Calculated properties

hexagonal CaCu (space group P6_3/mmc) by r²SCAN+rVV10 → orbital-resolved DOS at E_F for Ca 3d (eV⁻¹ per Ca atom) 0.43, orbital-resolved DOS at E_F for Cu 3d (eV⁻¹ per Cu atom) 0.060
Ti8C4N3 (space group C2/m) by r2SCAN (remark: metallic, and in good metals electrons carry most of the heat) → electronic thermal conductivity LσT at 300 K (Wiedemann–Franz) 30 W/mK, bulk modulus divided by modulus of rigidity 1.38, longitudinal sound velocity 9.91 km s⁻¹, transverse acoustic velocity 6.02 km s⁻¹, average acoustic velocity 6.65 km s⁻¹, θ_D 905 K, κ_L,min 2.6 W/mK
monoclinic Na3NpO4(O2) (space group P2_1/c) by r2SCAN → bandgap (r2SCAN, SOC not included) 0.85 eV
UTe2I2 (space group C2/m) by r²SCAN+rVV10 → average net Bader charge per U atom 1.82 e, average net Bader charge per Te atom -0.36 e, average net Bader charge per I atom -0.55 e